Computed values

Cd2Sn2AsP3 (C2) by HSE06 => calculated Eg^dir 0.97 eV